Computed values

PBEsol predicts that the (010) surface of Sc3FeC4 [Immm] (6.5 Å film) has a work function φ of 3.99 eV.
PBEsol gives a (10-10) film of Y3Rh2Au3 (about 12 Å thick (on the ordered crystal's own axes)) a work function φ of 3.50 eV.